Calculated properties

monoclinic NaCrPuO<sub>6</sub> (space group C2/c)
functional: r²SCAN+U
width of the fully spin-polarized energy window below the VBM: 0.72 eV
energy separation between the spin-up and spin-down conduction band minima: 0.05 eV

Ce2O3 (space group Ia-3)
functional: r²SCAN+U
width of the fully spin-polarized energy window below the VBM: 3.09 eV
energy separation between the spin-up and spin-down conduction band minima: 0.21 eV

tetragonal Eu<sub>2</sub>H<sub>2</sub>BrCl (space group P4mm)
functional: r2SCAN meta-GGA
width of the fully spin-polarized energy window below the VBM: 3.22 eV
energy separation between the spin-up and spin-down conduction band minima: 0.48 eV

Eu(CH3ON)2(HCO2)3 (space group C2)
functional: r2SCAN meta-GGA
width of the fully spin-polarized energy window below the VBM: 0.20 eV
energy separation between the spin-up and spin-down conduction band minima: 3.87 eV

orthorhombic CaMg<sub>14</sub>CrO<sub>16</sub> (space group Pmmm)
functional: r²SCAN+U
width of the fully spin-polarized energy window below the VBM: 4.04 eV
energy separation between the spin-up and spin-down conduction band minima: 0.33 eV

Cs3Ba2PuO6 (space group C2/m)
functional: r²SCAN+U
width of the fully spin-polarized energy window below the VBM: 0.75 eV
energy separation between the spin-up and spin-down conduction band minima: 0.39 eV

tetragonal Rb<sub>2</sub>NpF<sub>8</sub> (space group I4/mmm)
functional: r²SCAN+U
width of the fully spin-polarized energy window below the VBM: 0.82 eV
energy separation between the spin-up and spin-down conduction band minima: 0.84 eV

triclinic C<sub>11</sub>H<sub>15</sub>CuN<sub>3</sub>O<sub>5</sub> (space group P-1)
functional: r²SCAN+rVV10
width of the fully spin-polarized energy window below the VBM: 0.00 eV
energy separation between the spin-up and spin-down conduction band minima: 0.76 eV

SrYbF5 (space group C2/c)
functional: r2SCAN meta-GGA
width of the fully spin-polarized energy window below the VBM: 1.00 eV
energy separation between the spin-up and spin-down conduction band minima: 5.38 eV

trigonal MnSiF<sub>6</sub>·6H<sub>2</sub>O (space group P-3)
functional: r²SCAN+U+rVV10
width of the fully spin-polarized energy window below the VBM: 2.22 eV
energy separation between the spin-up and spin-down conduction band minima: 0.17 eV

orthorhombic EuB<sub>4</sub>O<sub>7</sub> (space group Pmn2<sub>1</sub>)
functional: r2SCAN meta-GGA
width of the fully spin-polarized energy window below the VBM: 4.90 eV
energy separation between the spin-up and spin-down conduction band minima: 0.87 eV

KV5Se8 (space group Cm)
functional: r2SCAN meta-GGA
width of the fully spin-polarized energy window below the VBM: 0.42 eV
energy separation between the spin-up and spin-down conduction band minima: 0.49 eV

triclinic SrVF<sub>6</sub> (space group P-1)
functional: r²SCAN+U
width of the fully spin-polarized energy window below the VBM: 2.31 eV
energy separation between the spin-up and spin-down conduction band minima: 0.76 eV

rhombohedral BaMoCl<sub>6</sub> (space group R-3)
functional: r²SCAN+U+rVV10
width of the fully spin-polarized energy window below the VBM: 0.70 eV
energy separation between the spin-up and spin-down conduction band minima: 1.31 eV

mitscherlichite (K<sub>2</sub>CuCl<sub>4</sub>·2H<sub>2</sub>O)
functional: r²SCAN+U
width of the fully spin-polarized energy window below the VBM: 0.27 eV
energy separation between the spin-up and spin-down conduction band minima: 3.38 eV

monoclinic K<sub>2</sub>UPuN<sub>4</sub> (space group P2/m)
functional: r2SCAN meta-GGA
width of the fully spin-polarized energy window below the VBM: 0.70 eV
energy separation between the spin-up and spin-down conduction band minima: 0.11 eV